Task: estimate the HSE06+D3(BJ)//r2SCAN+rVV10 result for a single V atom adsorbed on the Cl-passivated Si(100)-2×1 surface with one Cl per dimer atom (remark: the same calculation in r2SCAN+rVV10 missed its lab check on metal adatoms; the adatom is metastable, as it's lower once it enters or rearranges the surface; may depend on the cell and k-mesh).
Answer: adsorption energy from the free atom (negative if bound) -3.224 eV

Task: estimate the HSE06 hybrid DFT result for N_O in amorphous In-Ga oxide (In:Ga = 1:5) (avg. of 6 sites, 1 In + 2 Ga around the substituted O position) (remark: a learned potential made the glass; not checked against measurements, and a related check on crystals missed; a single hole may be bound too weakly).
Answer: effective correlation energy U 0.28 eV

Task: estimate the r2SCAN meta-GGA result for an O atom (bonded to 1 In, 1 Ga and 2 Zn; 3.16 Å from the defect) at an O vacancy holding one H (charge +1; as H on metal; the missing O was bonded to 2 In and 1 Ga; nearest metals In at 2.1 Å, In at 2.3 Å, Ga at 2.7 Å, Zn at 3.0 Å and Ga at 3.2 Å) in amorphous 2:1:3 indium-gallium-zinc oxide (remark: not checked against measurements; a learned potential made the glass; includes a lasting rearrangement of the glass; without the cell's charged background, about 0.2 eV higher per unit of positive charge; with the core hole its sign may differ).
Answer: initial-state O 1s binding-energy shift (relative to its element's mean in the defect-free film) 0.66 eV and initial-state O 1s binding-energy shift (relative to the same atom without the defect) 0.12 eV

Task: estimate the r2SCAN meta-GGA result for an ordered alloy with La substituting for 1 of 16 Cu atoms in Cu (Fm-3m, no. 225) (charge-neutral Cu15La supercell (Im-3m) under uniaxial tensile stress along [110]).
Answer: transverse strain (perpendicular to the load and to [001], at 6.2% tensile strain) 1.6 % and transverse strain (perpendicular to the load and to [001], at 7.5% tensile strain) 2.1 %

Q: What does HSE06 hybrid DFT give for a W dopant on a Hf site neighboring a N dopant on an O site in ordered Hf0.5Zr0.5O2 (Pc, no. 7) (polar orthorhombic phase, Hf and Zr in alternate (001) planes, charge -1, spin 1, on the O site with 2 Hf and 2 Zr at a mean 2.19 Å, about C1 symmetry, nucleus: Zr with 7 O at 2.04 to 2.25 Å, 3.44 Å from the atom with the most spin) (remark: hardly checked against measurements for such a metal; the isotropic part lacks core polarization)?
A: The axial ⁹¹Zr hyperfine coupling b (A∥ = a + 2b) is -0.30 MHz.

Q: What does r2SCAN with semicore states give for a Zn atom (bonded to 4 O at 1.96 to 2.01 Å) (the lower in coupling of 2 such) in amorphous Ga-Zn oxide (Ga:Zn = 1:5) (defect-free, quenched sample 7) (remark: such values missed their lab check; a learned potential made the glass)?
A: The quadrupole coupling C_Q of ⁶⁷Zn is -11.6 MHz.

Q: What does RPBE//r2SCAN+rVV10 give for the reaction 1/2 Cl2(g) → Cl(surface) on initially bare Ru(10-10), after adsorbing 13.1 Cl per nm² (0.92 nm² cell) (remark: r2SCAN+rVV10 missed its lab check; a rebuilt layer, which a real surface needn't reach; r2SCAN+rVV10's magnetism here may be an artefact)?
A: The mean reaction energy (from zero up to this coverage) is -1.27 eV and the mean reaction energy (from 8.7 per nm² up to this coverage) is -0.25 eV.

Task: estimate the r2SCAN meta-GGA result for a Fe dopant on an Al site in IrAl (Pm-3m, no. 221).
Answer: Bader charge of Fe 0.83 e, magnetic moment of Fe 3.26 μB, relaxation volume 0.3 Å³, shortest Fe-Ir distance 2.61 Å and shortest Fe-Al distance 2.98 Å

Task: estimate the LAK ΔSCF on r2SCAN geometries result for the O atom (of those within 4 Å) whose 1s level changes most at an O vacancy holding one H (charge +1) in amorphous indium-zinc oxide (1:5 In:Zn) (remark: not checked against measurements; a learned potential made the glass; some sites include a lasting rearrangement of the glass).
Answer: scatter (1σ) of the core-level O 1s binding-energy shift (over 19 sites) 0.37 eV

Task: estimate the r2SCAN+rVV10 result for the etch step (*Ge)GeH2(OH) + HF(g) → *GeH + GeH2F(OH)(g) (HF breaking the last Ge-Ge back bond) on Ge(111):H (1 H per top Ge) (lateral cell size: 1.25 nm²).
Answer: zero-point correction to the activation barrier (from the adsorbed state) -0.15 eV, zero-point correction to the transition-state energy (relative to the separated reactants) -0.07 eV, zero-point correction to the adsorption energy before reaction 0.08 eV and zero-point correction to the reaction energy (from the separated reactants to the separated products) -0.01 eV

Q: What does transition-state theory on HSE06-D3(BJ)//r2SCAN+rVV10 give for the reaction O-H* + SiI4 → O-SiI3* + HI (first ligand exchange) on (-111) surface of monoclinic HfO2, hydroxylated with 2.3 terminal and 2.3 bridging OH per nm² (computational cell spanning 1.31 nm^2) (remark: r2SCAN+rVV10 missed its lab check on barriers; a higher saddle may lie on the way; the reference surface relaxed to a lower form; the saddle may be that of another motion; the surface rearranged as it relaxed)?
A: The log10 of the rate constant of crossing the barrier in s⁻¹ (from an intermediate, 100 °C) is 4.1, the log10 of the rate constant of crossing the barrier in s⁻¹ (from an intermediate, 200 °C) is 6.0, the log10 of the rate constant of crossing the barrier in s⁻¹ (from an intermediate, 300 °C) is 7.3 and the log10 of the rate constant of crossing the barrier in s⁻¹ (from an intermediate, 400 °C) is 8.2.

Q: What does r2SCAN meta-GGA give for interstitial oxygen near the interfaces of a HfO2/SiO2 bilayer dielectric on Si(001) (0.1 Å into the amorphous SiO2 from interface 2, the first interface of SiO2 with HfO2, bonded to 1 Hf + 1 O + 1 Si at charge 0, bonded to 1 Hf + 1 Si at charge -2) (remark: one site in one model; the defect moves or rebonds away from this site; its depth differs with its charge; the same calculation in HSE06 missed its lab check)?
A: The effective correlation energy U (charge -1) is -1.74 eV.

Task: estimate the r2SCAN+rVV10 result for the band of the O-H stretch of hydrogen-bonded OH bonded to Si (2 modes per cell) at the reacting site before the step Hf-O-H* + SiH(NMe2)3 → Hf-O-SiH(NMe2)2* + HNMe2 (earlier: HfCl4 binds at O-H and loses Cl as HCl, then H2O replaces the grafted group's Cl with OH, releasing HCl (three times)) on α-cristobalite SiO2(101) with 4.9 single silanols per nm² (1.6 nm² cell) (remark: such values missed their lab check in r2SCAN+rVV10).
Answer: harmonic wavenumber (intensity-weighted mean) 3338 cm-1 and harmonic wavenumber with D in place of H 2438 cm-1

Q: What does r2SCAN+rVV10 give for one CH4 molecule in GeSe2 (amorphous) (energetically preferred site in one glass model, centered 3.45 Å from the nearest atom of the unperturbed network, closest approach H–Se at 2.98 Å, guest at rest) (remark: a learned potential made the glass)?
A: The harmonic wavenumber of the guest with the glass held still (13th highest mode) is 110 cm-1, the harmonic wavenumber of the guest with the glass held still (14th highest mode) is 100 cm-1 and the harmonic wavenumber of the guest with the glass held still (15th highest mode) is 80 cm-1.

Task: estimate the r2SCAN+rVV10 result for initially bare Pd(100), after adsorbing 0.8 Cl per nm² (1.21 nm² cell) (remark: its electronic state is in doubt; r2SCAN+rVV10's magnetism here may be an artefact).
Answer: number of broken back bonds in the cell 0

Q: What does rev-vdW-DF2 give for the surface reaction Al(CH3CH(CH2)CH3)3* -> Al(CH3CH(CH2)CH3)2* + CH3CH(CH2)CH3* on Al3Sc(111) terminated by both Al and Sc, precovered with 6.9 Br per nm² (periodic surface cell of 2.03 square nanometres) (remark: this method missed its lab check on clean surfaces' barriers; it binds differently on the clean surface)?
A: The energy of the transition state less that on the clean surface, both relative to the gas is 1.63 eV.